PBEsol run on Ni in Fm-3m, no. 225, under uniaxial tension along [110], all other stress components relaxed finished: separation of the neighboring nickel atoms pulled apart most under tensile loading to 0% strain = 2.450 Å, separation of the neighboring nickel atoms pulled apart most under tensile loading to 1% strain = 2.475 Å, separation of the neighboring nickel atoms pulled apart most under tensile loading to 2.5% strain = 2.512 Å, separation of the neighboring nickel atoms pulled apart most under tensile loading to 5% strain = 2.573 Å, separation of the neighboring nickel atoms pulled apart most under tensile loading to 6.2% strain = 2.603 Å, separation of the neighboring nickel atoms pulled apart most under tensile loading to 7.5% strain = 2.634 Å
r2SCAN run on NiSi in Pnma, no. 62, structure type: MnP, cell edges: b < a < c, loading: [100] compression, stress state: uniaxial finished: separation r(Ni–Ni) of the neighboring atoms pulled apart most under compression to 10% strain = 2.808 Å, separation r(Ni–Ni) of the neighboring atoms pulled apart most under compression to 12% strain = 2.850 Å, separation r(Ni–Ni) of the neighboring atoms pulled apart most under compression to 12.5% strain = 2.912 Å, separation r(Ni–Ni) of the neighboring atoms pulled apart most under compression to 12.8% strain = 2.981 Å, separation r(Ni–Ni) of the neighboring atoms pulled apart most under compression to 13% strain = 3.194 Å, separation r(Ni–Ni) of the neighboring atoms pulled apart most under compression to 14% strain = 3.289 Å